Simulation summary

neutral Nb atom interacting with a neutral Ta atom in vacuum, minimum-energy electronic state among those found
functional: scalar-relativistic r2SCAN
E(HOMO) at a distance of 0.35 Å: -4.05 eV
E(HOMO) at a distance of 0.4 Å: -2.25 eV
E(HOMO) at a distance of 0.45 Å: -3.53 eV
E(HOMO) at a distance of 0.5 Å: -4.32 eV
E(HOMO) at a distance of 0.6 Å: -4.25 eV
E(HOMO) at a distance of 0.7 Å: -4.45 eV

neutral Ne atom interacting with a neutral I atom in vacuum, minimum-energy electronic state among those found
functional: scalar-relativistic r2SCAN
E(HOMO) at a distance of 0.2 Å: -2.69 eV
E(HOMO) at a distance of 0.25 Å: -3.10 eV
E(HOMO) at a distance of 0.3 Å: -3.95 eV
E(HOMO) at a distance of 0.35 Å: -1.46 eV
E(HOMO) at a distance of 0.4 Å: -1.70 eV
E(HOMO) at a distance of 0.45 Å: -1.88 eV